crystal & symmetry & system & functional & specific surface energy [J/m²] \\
\hline
ErHo$_{2}$B$_{6}$ & P6/mmm & (0001) surface & r²SCAN+rVV10 & 3.2 \\
Ta$_{3}$C$_{2}$N & P6$_{3}$/mmc & (10-12) surface & r2SCAN meta-GGA & 2.6 \\